* C₆H₈AgBF₄N₄ [P1̄, no. 2]: r²SCAN+rVV10 electrons per atom (filled shells, N 2p) 3.4, band centre from the valence band top (filled shells, N 2p) -5.89 eV, electrons per atom (filled shells, H 1s) 0.6, band centre from the valence band top (filled shells, H 1s) -7.48 eV, electrons per atom (filled shells, F 2p) 5.6, band centre from the valence band top (filled shells, F 2p) -5.18 eV
* MnZrSnO6 [P42nm]: r²SCAN with spin–orbit coupling magnetic anisotropy constant -0.11 MJ/m³, magnetic anisotropy energy -0.073 meV per magnetic atom
* MgFeGa₄O₈ [Cm, no. 8]: r²SCAN+U gap slope with pressure 25.1 meV/GPa, calculated gap slope with log volume -4.73 eV, calculated least direct gap slope with log volume -5.00 eV, log moment slope with log volume 0.01, hydrostatic bulk modulus 188 GPa
* Na₃CoO₄ [Fmm2, no. 42]: r²SCAN+U shifted to the HSE06 gap refractive index at long wavelengths 2.09, electronic permittivity 4.35, refractive index at 589 nm 2.38, birefringence at long wavelengths 0.377, birefringence at 589 nm 0.509, onset of direct absorption at 1 per μm 2.41 eV